- BAs (space group P63/mmc), sheet, 1 layer: rev-vdW-DF2 cleavage energy Ecl 0.3 J/m^2
- HfTiGe2 (space group P21/m), (010) surface, 5.7 Å film: DFT-PBEsol electron work function 3.9 eV